disordered RuO2 layer on Ru(0001), with 3.8 OH per nm² (a model of ruthenium's native oxide) versus amorphous SiO2 with 4.1 OH per nm², initial uptake of MoCl5 after the inhibitor bis(dimethylamino)dimethylsilane (100 Pa; a full layer wherever it stays), precursor at 10 Pa / transition-state theory on rev-vdW-DF2//r2SCAN+rVV10 (no better than guessing on published processes) (remark: this method missed its lab check on sticking probabilities; first steps on ideal surfaces, not a film's selectivity; one patch of a glass that a learned potential made; the limits are for a further step that takes 1 s or no time; the slab has a lower form; this approach missed its lab check on selectivity; uptake on oxidised Ru is rough) / lower bound on log₁₀(r_Ru,ox/r_SiO2) for oxidized Ru at 250 °C 4.4 / upper limit of the common logarithm of the ratio of the uptake rate on oxidized ruthenium to that on SiO2 at 250 °C 9.2